Simulation summary

## SnTe (space group Pnma, #62), freestanding sheet, 3L
HSE06 results
valence band maximum below the vacuum level: 4.35 eV

## MnAu12Cu3 (space group P4/mmm, #123), neutral Cu on the Au site (Cu_Au) (site 1 of 5), vs. pure elements, 32 atoms/cell
PET-OMat-S (machine-learned potential) results
ΔEf: 0.13 eV

## Ca2CuO3 (space group Immm, #71), Bi atom occupying a Cu lattice site (Bi_Cu), 11.1% Bi-doped
PBEsol results
average DOS within approximately ±0.4 eV of the Fermi level: 0.153 states/eV per atom

## (110)-oriented LaCu2SnSb surface (space group P4/nmm, #129), 8.8-Å-thick slab
BEEF-vdW results
average DOS within approximately ±0.2 eV of the Fermi level: 0.402 states/eV per atom

## (100)-oriented TaGeSb surface (space group P4/nmm, #129), 11.1-Å-thick slab
PET-OMAD-S (machine-learned potential) results
γ_surf: 1.62 J/m2

## MgIn2 (space group Cm), (010) surface, 5.0 Å film
HSEsol results
electron work function: 3.96 eV

## V9Te5Se3 (space group P1)
PBEsol results
mass per unit volume: 6.924 g/cc
nearest-neighbor distance averaged over all atoms: 2.516 angstrom
a: 6.927 angstrom
lattice constant b: 6.964 angstrom
c: 7.116 angstrom
mean nearest-neighbour (NN) distance of selenium for a coordination number of 5: 2.538 angstrom

## NbCr5RuPd (space group Pmm2)
PET-OMat-S (machine-learned potential) results
GH: 73.91 GPa
Hill Young's modulus EH: 193.2 GPa
maximum phonon frequency at Γ (simulation cell): 327.9 1/cm
ΔE_mix vs. Pm-3 Cr6RuPd and Pm-3 Nb6RuPd: 58.54 meV per atom
Poisson's ratio (Voigt–Reuss–Hill average): 0.307
longitudinal sound velocity vl (polycrystalline): 5.537 km s⁻¹